First-principles data

Calculations on a sheet of Nb3VTe8 (R-3m) (2 layers) with r2SCAN+D3(BJ) (remark: not the ground state) yield a cleavage energy E_cl of 0.42 J/m².